C2H6 adsorbed on α-cristobalite SiO2(101) with 4.9 F per nm², coverage 0.61 per nm², intact; r2SCAN+rVV10; shortest nonbonded distance from adsorbate H to surface Si 3.12 Å; largest change in C-H bond length on adsorption 0.001 Å; largest change in C-C bond length on adsorption 0.001 Å